Computed values

compound; system; theory; remark; ⁶⁷Zn quadrupole coupling constant (C_Q) [MHz]
amorphous InGaZnO4 of low density (5.24 g/cm³); "Zn atom (bonded to 4 O; 2.98 Å from the defect) at interstitial H (charge -1; as a hydroxyl; nearest metals Ga at 2.5 Å, Zn at 2.5 Å, In at 2.7 Å, Zn at 3.0 Å and In at 3.1 Å)"; HSE06 on r2SCAN geometries; "such values missed their lab check; a learned potential made the glass; it may ionize in a larger cell; metals trap two of the electrons, and in HSE06 such forms are almost never as stable as charge +1; includes a lasting rearrangement of the glass"; -21.5